First-principles data

We ran transition-state theory on rev-vdW-DF2//r2SCAN+rVV10 on RuO4 adsorbed on a full inhibitor layer of ethanol (bound by EtOH → C2H5O* + ½ H2; 5.7 per nm²), less one molecule per cell, on bare Ru(0001) (1.57 nm² cell, gas at 10 Pa) (remark: not checked against measurements; the adsorbed precursor is ionized, so this holds only at about one per cell; with estimated vibrations) and found that its log10 of the equilibrium fractional coverage of the molecular (non-dissociated) precursor state at 250 °C, ignoring its reactions is -3.2.